1. elementary step CH₃OH* + Cl* → CH₃O* + HCl* on W(110): rev-vdW-DF2 d_TS(O-H), breaking bond 3.94 angstrom, d(H–Cl) at the transition state for the incipient bond 1.31 angstrom, magnitude of the imaginary vibrational wavenumber at the saddle point, slab kept rigid 116 cm⁻¹, net atomic Bader charges summed over the adsorbate in the transition state -0.51 e, ZPE correction to E_a,fwd -0.15 eV
2. loss of one H atom from adsorbed CHOH to the surface, forming HCO* and H*, on Si-terminated CoSi₂(111): rev-vdW-DF2 d_TS(O-H), breaking bond 1.35 angstrom, magnitude of the imaginary vibrational wavenumber at the saddle point, slab kept rigid 1234 cm⁻¹, net atomic Bader charges summed over the adsorbate in the transition state -0.57 e, ZPE correction to E_a,fwd -0.19 eV
3. Langmuir–Hinshelwood reaction O* + H₂O* → 2 OH* on Ru(10-11): rev-vdW-DF2 d_TS(O-H), breaking bond 1.05 angstrom, d(H–O) at the transition state for the incipient bond 1.48 angstrom, magnitude of the imaginary vibrational wavenumber at the saddle point, slab kept rigid 179 cm⁻¹, net atomic Bader charges summed over the adsorbate in the transition state -0.85 e, ZPE correction to E_a,fwd -0.04 eV
4. H transfer from CH₃OH* to hfac* to form Hhfac* and CH₃O* on the Ir(111) surface, Hhfac: hexafluoroacetylacetone (enol), hfac: hexafluoroacetylacetonate: rev-vdW-DF2 d_TS(O-H), breaking bond 1.57 angstrom, d(O–H) at the transition state for the incipient bond 1.05 angstrom, magnitude of the imaginary vibrational wavenumber at the saddle point, slab kept rigid 110 cm⁻¹, net atomic Bader charges summed over the adsorbate in the transition state -1.07 e, ZPE correction to E_a,fwd -0.06 eV